First-principles data

## hydroxylated cubic bixbyite In2O3(111) (3.4 bridging OH/nm²), Cl atom (bonded to 2 In of the surface) of reacted SiMe3Cl (split into C3H9Si (on O) and Cl (on In)), adsorption density 0.56 nm⁻²
r²SCAN ΔSCF on r²SCAN+rVV10 geometries results
remark: its lab check passed, but had no case like this; other products may be lower
binding energy E_b of the chlorine 2p3/2 level with respect to the vacuum level of the surface without adsorbates (calibrated to one measured line): 202.36 eV

## single Cs atom on freestanding 1H-MoSe2 monolayer with two adjacent Se column vacancies (four Se atoms missing), at the energy maximum along the penetration reaction coordinate
r²SCAN+rVV10 results
ΔE_def(sheet): 1.31 eV

## initially clean Al(110) surface with Cl at a coverage of 4.4 × 10¹⁴ cm⁻², recoil ejection of AlCl from the surface, kick along the outward normal to the group fragment of 1 Al and 1 Cl as a whole with ligands that it shared with its neighbours, which has 7 Al-Al, 1 Al-Cl and 1 Cl-Al bonds to the surface and whose Al lies 2.12 Å below the highest atom, 0.90 nm² cell at 0 K
RPBE on r²SCAN geometries results
remark: the same calculation in r2SCAN missed its lab check on differences between elements' cohesive energies
frozen-atom removal energy (to take neutral fragment of 1 Al and 1 Cl far away with every atom frozen): 1.99 eV

## a-InGaZnO4, one N2 molecule
transition-state theory on r²SCAN+rVV10 results
remark: not checked against measurements; a learned potential made the glass; uncertain by an order of magnitude or more; a real film may be far more permeable; in some cells the gas reacts beyond the saddle, or the gas is partly an ion, which semilocal DFT favours, or a lower path may be missing, or what the saddle joins is unconfirmed, or the barrier is only a lower bound for its path, or one of the path's saddles is unconfirmed, so the barrier may be too low
dilute-gas permeability at 25 °C (log10 of the value in mol/(m s Pa), median of 5 cells): -80.4
dilute-gas permeability at 200 °C (log10 of the value in mol/(m s Pa), median of 5 cells): -56.5
dilute-gas permeability at 400 °C (log10 of the value in mol/(m s Pa), median of 5 cells): -44.3

## unsupported (010) nanosheet comprising 6 cationic layers of orthorhombic Pca21-HfO2, polar axis c, 2×1 cell, bare, doped with 2 Gd for Hf and 1 O vacancy per 53 Å² cell, dopants in the second cation layer at the face with the higher vacuum level before doping
one-shot HSE06 on r²SCAN+rVV10 orbitals and geometries results
remark: not checked against measurements; the k-mesh can miss a band edge; 4f levels left out
IE on the side of the slab with the higher vacuum level before doping: 8.48 eV
E_vac − E_VBM at the face with the lower vacuum level before doping: 8.92 eV
χ, face with the higher vacuum level pre-doping: 2.89 eV
χ at the face whose vacuum level was lower before doping: 3.33 eV
calculated VBM–CBM gap (counting any surface states): 5.59 eV

## GaF3(01-12) at its fivefold site, reaction Ga(NH2)* + F* + NH3(g) → Ga(NH2)2* + HF(g) at a top Ga atom (originally bonded to 5 F), 2.01 nm² cell
RPBE//r²SCAN+rVV10 results
remark: not checked against measurements; a state may be metastable
ΔE_uptake of the ligand: 0.30 eV

## the reaction TiBr4* → TiBr3* + Br* on Al-terminated γ-TiAl(110) precovered with 8.8 H per nm², 1.37 nm² cell
r²SCAN+rVV10//rev-vdW-DF2 results
remark: the same calculation in rev-vdW-DF2 missed its lab check on clean surfaces' barriers; the energy of spin polarization is rev-vdW-DF2's; the slab's lower magnetic state isn't used
activation energy from the adsorbed reactant: 0.52 eV
E_TS relative to the gas-phase reactant: -2.07 eV
transition-state destabilisation relative to the clean surface, both energies referenced to the gas (positive = less stable): 0.05 eV

## a-In-Zn-O (cation ratio In:Zn = 1:2), Zn atom (bonded to 4 O; 2.81 Å from the defect) at interstitial H (charge -1; as H on metal; nearest metals Zn at 1.6 Å, Zn at 1.7 Å, In at 2.8 Å, Zn at 2.8 Å and Zn at 3.3 Å)
r2SCAN results
remark: such values missed their lab check; a learned potential made the glass; usually not the lowest form at this charge
⁶⁷Zn quadrupole coupling C_Q (eQV_zz/h): -19.8 MHz
quadrupolar asymmetry: 0.39

## cubic GaP, Tc atom occupying a Ga lattice site, charge -1, spin 1/2, about C3v symmetry, nucleus: P with 4 Ga at 2.35 to 2.37 Å, 6.02 Å from the atom with the most spin, mean of 3 alike
PBEsol on HSE06 geometries results
Voronoi spin population of the atom: 0.021 electrons

## HfO2 on (001) silicon, Si atom (bonded to 1 O at 1.68 Å and 2 Si at 2.41 Å; 2.2 Å from the defect's centre; 0.2 Å into the Si from the interface) at an O vacancy with added 2 H (charge +2; 1.4 Å into the amorphous HfO2 from the interface) in a stack
r²SCAN ΔSCF on HSE06 geometries results
remark: atoms' shifts narrowly missed their lab check; one small model of the interface; the passivant doesn't stay bonded at the defect; the frozen core made Si's shifts 12% too large in test molecules
Si 2p core-level shift relative to the same atom in the defect-free structure: -0.55 eV

## a-In-Zn-O (cation ratio In:Zn = 5:1), O atom (bonded to 4 In; 3.23 Å from the defect) at an O vacancy (charge 0; the missing O was bonded to 3 In; nearest metals In at 1.8 Å, In at 1.9 Å, In at 2.4 Å, Zn at 3.0 Å and In at 3.8 Å)
HSE06 on r²SCAN geometries results
remark: such values missed their lab check; a learned potential made the glass
¹⁷O NMR quadrupolar coupling parameter C_Q: 1.42 MHz

## decomposition of surface-bound HCHO to surface-bound CH2 and O on Ru(0001) with 2.0 coadsorbed CH2CHCHCH2 per nm², surface cell area 1.02 nm²
optB88-vdW//rev-vdW-DF2 results
remark: the same calculation in rev-vdW-DF2 missed its lab check on clean surfaces' barriers
activation energy from the adsorbed reactant: 0.91 eV
E_a,rev (from separately adsorbed products): 1.79 eV
transition-state destabilisation relative to the clean surface, both energies referenced to the gas (positive = less stable): -0.02 eV

## In-Ga-Zn oxide (amorphous, 3:2:1 metal atomic ratio), metal with a share of the trapped electrons at an O vacancy holding one H (charge -1; with two electrons trapped on metals)
r²SCAN ΔSCF results
remark: not checked against measurements; a learned potential made the glass; most sites may ionize in a larger cell; some sites include a lasting rearrangement of the glass; most sites are probably less stable than at charge +1
dispersion (1 s.d.) of gallium 2p core-level shifts among the 18 such sites occupied by gallium: 0.29 eV
dispersion (1 s.d.) of indium 3d core-level shifts among the 39 such sites occupied by indium: 0.29 eV

## Ga3AlP4 [P-43m], Pt interstitial, ordered alloy
DD-RSH-CAM results
remark: a lower state may be missing; a charge may not be stable; this method missed its lab check
highest thermodynamically stable charge state: 2 e

## cubic Y2O3 [Ia-3], Ge atom occupying an Y lattice site, Y site with O coordination number 6 and average bond distance 2.28 Å, supercell moment 0 μB for charge +1, 1 μB for charge 0
DD-r²SCAN + one-dimensional multiphonon theory with HSE06 coupling results
remark: one charge is never the lowest (negative U); the carrier changes its orbital on the way; one vibration describes it poorly; from an extrapolated curve; near or past the s-wave limit, so it only shows fast capture; such values missed their lab check badly, and real capture can be far faster
σ_n (direct multiphonon, 300 K, q = +1): 4.7e-13 cm²

## N2H4 on fluorinated monoclinic ZrO2(-111) with 18.0 F/nm², 0.75 intact molecules per nm²
RPBE-D3//r²SCAN+rVV10 results
remark: not checked against measurements; the surface is metastable, as it has a lower form; a bond of the surface opens
E_ad (negative values indicate attraction to the surface): -1.23 eV

## alpha-quartz SiO2 [P3_221], S–C defect pair (S_{O}–C_{Si}), lowest-energy configuration for each charge state
r2SCAN results
remark: not checked against measurements
relaxation volume in charge state 0: -5.5 Å3
strain derivative of the formation energy in charge state 0 under tensile biaxial strain in the (001) plane: 15 meV/%
strain derivative of the defect formation energy for uniaxial stress along [100] (tensile strain positive), charge state 0, minimum over defect orientations: -16 meV/%
strain derivative of the defect formation energy for uniaxial stress along [100] (tensile strain positive), charge state 0, maximum over defect orientations: 51 meV/%

## hydroxylated α-Al2O3(0001), with 15.3 bridging OH per nm², band of the antisymmetric C-H stretch of CH2 bonded to C and Zn (mixed with the antisymmetric C-H stretch of CH3 bonded to C; one mode per cell) at the reacting site after the step O-SiMe3* + ZnEt2 → O-ZnEt* + SiMe3Et (earlier: SiMe3(NMe2) binds at O-H and loses NMe2 as HNMe2), 1.4 nm² cell
PBEsol results
remark: not checked against measurements; another conformer than in r2SCAN+rVV10; the product may have lower forms; rough, from few k-points
total in-plane IR intensity per cell (both components added): 60 km/mol

## TaC [Fm-3m], sheared along [1-10] on (110), cell otherwise free to relax
r2SCAN results
remark: past the first instability in r2SCAN
Cauchy shear stress at 10.5% shear strain: 28.9 GPa
Cauchy shear stress at 14% shear strain: 34.8 GPa
Cauchy shear stress at 17.5% shear strain: 38.0 GPa
Cauchy shear stress at 19.8% shear strain: 38.5 GPa
Cauchy shear stress at 21% shear strain: 38.4 GPa
Cauchy shear stress at 22.8% shear strain: 37.6 GPa

## 4-atom Fe cluster on bare W-terminated WC(0001), no chemical reaction with the support
r²SCAN+rVV10 results
remark: this method missed its lab check
energy change on going from the flat-lying to the heaped or upright form: 1.76 eV

## interstitial O atom near the interface of a Si4O5N2 layer on Si(001), host a-Si4O5N2, depth from interface 1: 0.1 Å, bonded neighbors: 2 Si at q = 0, 2 Si at q = -2
TASK results
remark: one site in one model; one charge is only metastable; its rebonding leaves an atom further out short of a bond; the same calculation in HSE06 missed its lab check
0/-1 trap level above the silicon valence band edge: 4.03 eV
0/-2 trap level above the silicon valence band edge: 2.27 eV

## As on Mo's site in free-standing monolayer 2H-MoS2
HSE06 results
remark: such sites, shapes and spins missed their lab check
spin magnetic moment per supercell, charge state +1: 2 Bohr magnetons
d_min(As–S) in charge state +1: 2.44 Å
Q_B(As) at q = +1: 1.04 e
spin magnetic moment per supercell, charge state 0: 1 Bohr magnetons
d_min(As–S) in charge state 0: 2.40 Å
Q_B(As) at q = 0: 1.05 e

## HfZrO4 [Pc], W atom occupying a Hf lattice site, polar orthorhombic phase, Hf and Zr in alternate (001) planes, charge 0, spin 1, about C1 symmetry, nucleus: Zr with 7 O at 2.04 to 2.26 Å, 3.44 Å from the atom with the most spin
HSE06 results
remark: hardly checked against measurements for such a metal; the isotropic part is numerically unsure by about 3 MHz; the isotropic part lacks core polarization
a_iso(⁹¹Zr): -6.65 MHz

## reaction of H3PO4 with the zirconium silicate model compound ZrF3-OSi(OH)3 to break the Zr–O bond under aqueous conditions, microsolvated by 3 extra waters, 1 mol/L etchant, metal binds the entering ligand first
r²SCAN-D4/SMD//B3LYP-D4 results
remark: this method missed its lab check; includes the metal's uptake of water; the metal may hold too few waters; forms with a further bridge, which can be much lower, were left out
Gibbs energy change ΔG for forming the prereaction complex from the separated reactants at 25 °C: -68.6 kJ/mol
activation free energy from the separated reactants to the first transition state (Zr–O bond formation) at 25 °C: -43.5 kJ/mol
Gibbs free energy of the first intermediate (bond intact, new non-water ligand on the metal) relative to the separated reactants at 25 °C: -91.0 kJ/mol
ΔG‡(TS2, H transfer) measured from the separated reactants at 25 °C: -83.8 kJ/mol
ΔG of the second intermediate vs. separated reactants (bond intact, new ligand other than H2O on the metal, 25 °C): -77.9 kJ/mol
Gibbs free energy of TS3 (Zr-O bond cleavage) relative to the separated reactants at 25 °C: -60.1 kJ/mol

## tetragonal SrTiO3 [I4/mcm], Ag on Ti's site, charge -2, spin 1/2, about Ci symmetry, nucleus: Ti with 6 O at 1.80 to 2.02 Å, 3.89 Å from the atom with the most spin, mean of 2 alike
HSE06 results
remark: hardly checked against measurements for such a metal; some of the distortion may be the host's own
isotropic HFCC of titanium-47: -3.91 MHz
axial component of the ⁴⁷Ti hyperfine tensor, (A∥ − a_iso)/2: -0.86 MHz

## galena (PbS) [Fm-3m], Er on Pb's site
HSE06 results
remark: a further charge may be stable; this method missed its lab check
highest thermodynamically stable charge state: 1 e
lowest thermodynamically stable charge state: 0.00 e

## silicon-rich hydrogenated amorphous silicon nitride (SiN:H) with 13% H (modelled as Si52N56H16), reaction Si-H + H2 → Si-H + H2 of one molecule with one Si-H bond, at one 1.48 Å bond picked as typical, with the attacked Si bonded to 1 H and 3 N, and the leaving H to 1 Si
PBE0-D3(BJ) on r²SCAN+rVV10 geometries results
remark: the glass is a bond-switching model
calculated zone-centre energy gap of the cell prior to the molecule's arrival: 4.09 eV
calculated Γ–Γ gap of the periodic cell at the reactant-complex geometry: 4.08 eV
calculated band gap E_g at Γ for the transition structure: 4.08 eV
calculated Γ-point band gap of the product supercell: 4.09 eV

## β-Ga2O3 [C2/m], K atom occupying a Ga lattice site, charge +1, spin 3/2, on the Ga site with 4 O at a mean 1.84 Å, about C1 symmetry, nucleus: Ga with 6 O at 1.88 to 2.11 Å, 5.07 Å from the atom with the most spin
r²SCAN on HSE06 geometries results
remark: a lower, rearranged state exists; the isotropic part lacks core polarization; in a test radical the isotropic part was over 25% off the all-electron value
⁶⁹Ga isotropic hyperfine coupling: -29.2 MHz
⁶⁹Ga anisotropic hyperfine parameter b (A∥ = a + 2b): -0.45 MHz

## In-Ga-Zn oxide (amorphous, 1:2:1 metal atomic ratio), O atom (neighbours Zn at 1.91 Å (which has 4 O), Ga at 1.94 Å (4 O), Zn at 2.14 Å (5 O), In at 2.15 Å (6 O); 3.27 Å from the defect) at an O vacancy with two H 2.4 and 2.7 Å away (charge +1; as H2; the missing O was bonded to 1 In, 1 Ga and 1 Zn; the metals nearest to the vacant site are Ga at 2.0 Å, Zn at 2.0 Å, In at 2.9 Å, Ga at 3.1 Å and Ga at 3.2 Å)
r2SCAN results
remark: not checked against measurements; a learned potential made the glass; this form is never the stable one in HSE06
¹⁷O isotropic hyperfine coupling constant: -28.0 MHz
smallest-magnitude principal value of the ¹⁷O hyperfine tensor: -20.0 MHz
principal ¹⁷O hyperfine coupling constant of intermediate magnitude: -20.1 MHz
principal ¹⁷O hyperfine coupling constant of largest magnitude: -44.0 MHz

## w-Al0.67Sc0.33N(0001) capacitor (Mo(110) electrodes, shorted, V = 0), 8 cation planes thick, ordered alloy with zigzag chains of the rarer cation, bcc Mo strained to fit the film, abrupt single-domain model, with Pt in place of the metal of the electrode's first plane at its top interface, polarized away from the top interface
RPBE on r²SCAN+rVV10 geometries results
remark: the same calculation in HSE06 missed its lab check; an electrode reconstructed
φ_Bn at the interface where P points from the electrode into the film: 1.66 eV
electron SBH at the interface on the head side of the polarization vector: 1.17 eV
p-type SBH (polarization away from the interface): 1.16 eV
depth of the valence-band maximum below the electrode Fermi level (P toward the interface): 1.64 eV

## V_S–2F complex near the a-HfO2/monolayer MoS2 interface, located in the single layer of MoS2, 1.5 Å off interface #1
HISS results
remark: one site in one model; the same calculation in HSE06 missed its lab check
ε(0/-1) − E_VBM (monolayer MoS2): 1.32 eV

## step ZrHBr3* + H* -> ZrBr3* + H2* over Al-terminated D0₂₃ ZrAl3(110)
optB88-vdW//rev-vdW-DF2 results
remark: the same calculation in rev-vdW-DF2 missed its lab check; only an estimate, as no saddle converged
activation energy relative to the separately adsorbed reactants: 1.54 eV